Computed values

At the PBEsol on HSE06 geometries level, Pt incorporated on the Ga sublattice in monoclinic IGZO (InGaZnO4) (No. 10) (Ga and Zn ordered in rows, charge 0, spin 1/2, about Cs symmetry, nucleus: Pt with 5 O at 2.02 to 2.18 Å, part of the defect and with the most spin) shows a net unpaired spin inside the atomic Voronoi polyhedron of 0.507 electrons.
According to rev-vdW-DF2, SiClOH/Mo5Si3(110) (Si-terminated) has a net Bader charge of the adsorbate of -0.18 e, a ΔΦ upon adsorption (1 adsorbate per 1.01 nm²) of -0.05 eV and a wavenumber of the stiffest harmonic adsorbate mode of 3707 cm^-1.
At the DFT (PBEsol) level, wurtzite GaN with In on 33.3% of the cation sites ((0001) film at +1% biaxial strain, one quasi-random Ga32In16N48 cell) (remark: not checked against measurements) shows a clamped static relative permittivity perpendicular to the c axis of 11.92 and an ε_zz (static, z ∥ c) at constant strain of 13.05.
At the HSE06 on r2SCAN geometries level, an O atom (bonded to 2 In and 1 Ga; 3.05 Å from the defect) at an O vacancy holding one H (charge -1; as H on metal; the missing O was bonded to 3 In and 1 Zn; nearest metals Zn at 1.9 Å, In at 2.2 Å, In at 2.2 Å, In at 2.8 Å and Zn at 3.5 Å) in amorphous In-Ga-Zn-O (In:Ga:Zn = 2:1:1) (remark: such values missed their lab check; a learned potential made the glass; it may ionize in a larger cell; metals trap two of the electrons, and in HSE06 such forms are almost never as stable as charge +1) shows a ¹⁷O quadrupolar coupling constant C_Q of 4.55 MHz.
At the r2SCAN+rVV10 level, the reaction Si-O + H2O → Si-OH + H-O of one molecule with one Si-O bond in amorphous porous organosilicate (SiCOH) with a 2:3 molar ratio of methyl groups to silicon (Si27C18O45H54 structural model) (at one 1.63 Å bond picked for a low product, with the attacked Si bonded to 3 O and 1 C, and the leaving O to 2 Si at an angle of 160° to the bond, in the product) (remark: the glass is a bond-switching model) shows a Bader effective charge of the Si being attacked of 3.15 e, a Bader effective charge of the departing O atom of -1.51 e, a Bader charge on the O atom of the molecule of -1.48 e and a q_Bader(transferred H) of 0.69 e.
At the RPBE level, hexagonal gallium(III) nitride (GaN) (No. 186) (wurtzite phase, tensile loading in the [2-1-10] direction under 8 GPa constant confining pressure, remaining stresses relaxed, stress and strain measured from the hydrostatically compressed state) (remark: not checked against measurements) shows a theoretical tensile strength, taken at the first true-stress peak of 34.6 GPa and an ε_eng at peak tensile stress of 22.5 %.
At the rev-vdW-DF2//r2SCAN+rVV10 level, the reaction [C7H17NO2Si]H* + Hf(NMe2)4 → [C7H17NO2Si]Hf(NMe2)3* + HNMe2 (Hf(NMe2)4 = tetrakis(dimethylamido)hafnium) at a full inhibitor layer of (3-aminopropyl)triethoxysilane (bound by APTES + H* → SiC7H18NO2* + C2H6O; 1.4 per nm²), less one molecule per cell, on amorphous SiO2 with 4.1 OH/nm² (1.45 nm² surface unit cell) (remark: not checked against measurements; one patch of a glass that a learned potential made; the slab has a lower form) shows a ΔE‡ relative to the separated reactants of -0.11 eV.
According to r2SCAN with HSE06 band edges, Br on Ge's site in zinc-blende GeSi (F-43m) (in the growth that favours it most, with chemical potentials relative to the elements of -1.15 eV for Br and 0 eV for Ge) (remark: the defect may not keep this charge in a larger cell; not checked against measurements) has a formation energy in the +3 charge state with the Fermi level at the valence band maximum of 4.29 eV.
According to DFT (PBEsol), the perovskite modification of BaTiO3 ((001) film at -1% biaxial strain, space group Cm, pseudocubic axes a ≤ b, single domain at 0 K and fixed strain) (remark: the same calculation in r2SCAN+rVV10 missed its lab check; functionals give different space groups; the cell is polar, so this may be a frozen ferroelectric's response; r2SCAN+rVV10 missed a lab check of how strain shifts anatase's soft mode) has an out-of-plane induced polarization at 1 MV/cm (softer sense) of 2.92 μC/cm2 and a stored energy density U (E = 1 MV/cm, out of plane, softer polarity) of 1.50 J/cm³.
At the ωB97M-V//r2SCAN+rVV10 level, acetic acid adsorbed on hydroxylated monoclinic HfO2(001), with 7.6 bridging OH per nm² (molecularly adsorbed at 0.95 per nm²) (remark: not checked against measurements; at best metastable, as a reacted form is lower in r2SCAN+rVV10) shows an adsorption energy, defined as E(adsorbate/surface) − E(surface) − E(free adsorbate) of -1.33 eV.
According to transition-state theory on rev-vdW-DF2//r2SCAN+rVV10 (no better than guessing on published processes), the initial uptake of tricarbonyl(2,3-dimethylbutadiene)ruthenium after the inhibitor trimethoxy(propyl)silane (100 Pa; a full layer wherever it stays) on adsorbate-free TiN(100) versus a-Si3N4 with coverages of 4.3 NH2 nm⁻² and 4.3 NH nm⁻² (precursor pressure of 10 Pa) (remark: this method missed its lab check on sticking probabilities; first steps on ideal surfaces, not a film's selectivity; one patch of a glass that a learned potential made; the limits are for a further step that takes 1 s or no time; the slab has a lower form; this approach missed its lab check on selectivity) has a lower-bound log₁₀ uptake-rate ratio, TiN(100)/Si3N4, at 150 °C of 15.7, a lower-bound log₁₀ uptake-rate ratio, TiN(100)/Si3N4, at 250 °C of 12.1, a lower-bound log₁₀ uptake-rate ratio, TiN(100)/Si3N4, at 350 °C of 9.7, an upper limit of log10 of the uptake rate on TiN(100) over that on Si3N4 at 150 °C of 17.1, an upper limit of log10 of the uptake rate on TiN(100) over that on Si3N4 at 250 °C of 13.4 and an upper limit of log10 of the uptake rate on TiN(100) over that on Si3N4 at 350 °C of 10.9.
According to DD-PBE0 on HSE06 geometries, Ti on In's site next to a vacancy of In in bixbyite In2O3 (Ia-3) (charge -1, spin 1/2, on the In site with 6 O at a mean 2.18 Å and the In site with 6 O at a mean 2.19 Å, about C1 symmetry, nucleus: Ti with 6 O at 1.82 to 2.22 Å, part of the defect, 5.28 Å from the atom with the most spin) (remark: not checked against measurements; this charge is never the stable one) has a ⁴⁷Ti quadrupolar coupling constant of -30.6 MHz.
At the HSE06 on r2SCAN+rVV10 geometries level, HfO2:La (Pca2₁, 12.5% cation-site substitution, 3.12% of O sites vacant for charge balance) (fully relaxed, one Hf28La4O62 SQS, uniform shift-across (SA) switching path through Pbcm, O passing through the cation planes) (remark: includes an atom's hop to another site) shows a calculated bandgap (at the transition state) of 4.55 eV.
At the DD-r2SCAN level, H at an interstitial site adjacent to a substitutional C atom in diamond cubic silicon (charge-state-specific ground-state geometry) shows an Ω_rel at q = 0 of -10.3 Å³, a biaxial strain coefficient of the formation energy, (001) plane, tensile strain positive, charge state q = 0 of 80 meV/%, a minimum ∂E_form/∂ε over orientations, uniaxial tension along [110] with lateral relaxation, charge state 0 of -19 meV/% and a rate of change of the formation energy with uniaxial-stress tensile strain along [110], q = 0, highest value over orientations of 94 meV/%.
According to DFT (PBEsol), Co at the Σ9 (221)[1-10] symmetric tilt grain boundary in fcc Cu (substitutional solute on the Cu site, 2.61 atoms nm⁻²) (remark: the solute's site lies off the boundary plane) has a Co dopant magnetic moment of 1.08 μ_B.
At the r2SCAN meta-GGA level, an O atom (bonded to 4 In; 3.62 Å from the defect) at an O vacancy holding two H (charge 0; as two H on metals; the missing O was bonded to 3 In; nearest metals In at 1.9 Å, In at 2.1 Å, In at 2.1 Å, In at 3.7 Å and In at 3.7 Å) in amorphous In-Ga oxide (In:Ga = 3:1) (remark: not checked against measurements; a learned potential made the glass; with the core hole its sign may differ) shows an initial-state O 1s core-level binding energy shift relative to the O average in the defect-free film of 0.45 eV and an initial-state O 1s core-level binding energy shift relative to the same atom in the defect-free structure of 0.04 eV.